Compound  Case  Theory  Remark  O-In bond length at the saddle point, longer of two broken bonds [Å]
hydroxylated bixbyite In2O3(111) with 3.4 bridging OH per nm²  etch step *In + *OH + HF(g) + NH3(g) → *In-F + H2O(g) + NH3(g) (HF turning OH into H2O, with NH3 as the proton's relay), supercell cross-section 1.78 nm²  r2SCAN+rVV10  the saddle covers only a later part of the step  3.51